DFT results

WC gives the Zr_Ba defect in BaN2 (barium pernitride) (C2/c, monoclinic) (with 25% zirconium) a density of states N(E) averaged over approximately E_F ± 0.4 eV of 0.476 states/eV per atom.
AM05 gives the V_Ge (q = 0) defect in Ti4Si3Ge (Fmmm, orthorhombic) (cell size N_atoms = 32) a density of states N(E) averaged over approximately E_F ± 0.4 eV of 0.738 states/eV per atom.